Simulation summary

CaZnOS (calcium zinc oxysulfide) in P63mc / r²SCAN+rVV10 / volume 17.1 Å^3/atom
Y2MnFeO6 in P31m / r²SCAN+U / spin polarisation of the current along its most favourable direction 0.0 % / max. AM spin splitting 0.00 eV / average altermagnetic spin splitting 0.000 eV
Ga2ZnPt4Ge in P1 / r²SCAN / formation energy per atom -0.57 eV per atom
MoZrSi in Pnma / the RPA on formation and cohesion (on PBEsol's orbitals) (remark: from hcp Zr) / random-phase-approximation (RPA) formation energy -0.74 eV per atom